crystal & symmetry & system & functional & remark & result & observed \\
\hline
AlCa$_3$Ir$_6$Nb$_3$Zn$_2$ & F222 & - & DFT-r2SCAN & - & formation energy -0.56 eV/atom & - \\
Zr6CuBi2 & P-62m & - & DFT-r2SCAN & - & unit-cell edge length a 7.822 Å; c-axis length 3.813 Å & - \\
Al$_6$IrRh & C2/m & - & PET-MAD-S 1.6 (machine-learned potential) & - & Hill-averaged shear modulus G$_H$ 59.59 GPa; Young's modulus (Voigt–Reuss–Hill average) 156.0 GPa; max. Γ phonon freq. (computed cell) 426.2 cm⁻¹; mixing energy relative to IrAl$_3$ and RhAl$_3$ in the P63/mmc structure 0.040 meV atom⁻¹; ν (Hill average) 0.309; v$_L$ (polycrystal) 5.891 km/s & - \\
CoFe$_5$Si$_2$ & P$\bar{4}$m2 & Ni substitutional on Co, 1-in-4 replacement & DFT-PBEsol & - & density of states N(E) averaged over approximately E$_F$ ± 0.4 eV 0.688 states/eV per atom; spin polarisation of the electronic states near the Fermi level 13.33 %; total magnetization of the cell 37.06 μB; max. atomic spin moment m$_s$ 2.582 μB & - \\
La2GaTe & Cmcm & (001) surface, 17.4 Å film & r2SCAN+SOC & - & computed band gap 0.00 eV & - \\
AsNi$_5$Zr & P4/mmm & - & DFT-r2SCAN & - & unit-cell edge length a 3.735 Å; c-axis length 6.554 Å & - \\
NbNi4Al5 & P4/mmm & (101) surface, 8.4 Å film & DFT-r2SCAN & - & computed band gap 0.00 eV & - \\
HgGaAlTe4 & I-4 & - & DFT-r2SCAN & - & unit-cell edge length a 6.213 Å; c-axis length 11.93 Å & - \\
Al$_9$CaIr$_2$ & P6/mmm & - & r2SCAN-L & - & density of states N(E) averaged over approximately E$_F$ ± 0.4 eV 0.178 states/eV per atom & - \\
lanthanum vanadite (LaVO$_3$) & Pnma & - & EV93 & not the ground state & computed band gap 0.00 eV & optical gap = 1.0 eV (perovskite, approximate value) \\
GaLa$_2$Pt$_3$Si$_4$ & C222 & Lu substitutional on La, 1-in-6 replacement & DFT-r2SCAN & - & density of states N(E) averaged over approximately E$_F$ ± 0.4 eV 0.304 states/eV per atom & - \\
Au$_2$SbY$_5$ & I4/mcm & Li substitutional on Au, 1-in-8 replacement & DFT-PBEsol & - & density of states N(E) averaged over approximately E$_F$ ± 0.4 eV 0.939 states/eV per atom & - \\
ordered Mg$_{0.2}$Hg$_{0.8}$O & I4/m & - & DFT-r2SCAN & - & formation energy -0.76 eV/atom & - \\
ordered Cs$_{1.5}$Rb$_{0.5}$TeCl$_4$Br$_2$ & P$\bar{4}$m2 & - & DFT-PBEsol & - & v$_L$ (polycrystal) 2.264 km/s; transverse elastic wave velocity in the polycrystal 1.277 km/s; θ$_D$ from elastic constants 132.3 K & - \\
ordered Sr$_{1.75}$Ca$_{0.25}$Sb$_{0.5}$As$_{0.5}$ & C2 & middle dopant pair & DFT-r2SCAN & - & closest separation of the Ca atom pair 5.229 Å & - \\
Fe$_8$Mg$_3$Nb & Cm & Cu substitutional on Fe (site 3 of 4), 1-in-24 replacement & HSEsol & - & density of states N(E) averaged over approximately E$_F$ ± 0.4 eV 0.469 states/eV per atom; spin polarisation of the electronic states near the Fermi level -26.56 %; total magnetization of the cell 56.28 μB; max. atomic spin moment m$_s$ 3.012 μB & - \\